First-principles data

DEVSIM and ngspice, from AMSET on HSE06's bands run on PbSe4 in P212121, level: amset-hse06, length: 12, thickness: 3, oxide: 0.7, gates: 2, supply: 0.6, off: -8 finished: delay of one stage of the ring = 5.1 ps, energy that one stage of the ring takes in a cycle = 2.51 fJ